formula, system, functional, remark, segregation energy from substitutional solution in bulk rhodium (negative when the solute is bound) [eV]
manganese at the Σ9 (221)[1-10] symmetric tilt grain boundary in fcc rhodium, "substituted for Rh where the boundary is most open, one solute atom per 0.87 nm² of grain boundary", r²SCAN, this method missed its lab check, -0.04